formula  system  method  remark  log10 of the equilibrium fractional coverage of the molecular (non-dissociated) precursor state at 250 °C, ignoring its reactions
bare (0001) face of cobalt  MoO2Br2 adsorbed, 0.84 nm² supercell, gas pressure 10 Pa  transition-state theory on optB88-vdW//r²SCAN+rVV10  not checked against measurements; the adsorbed molecule has a nearly broken bond  0.0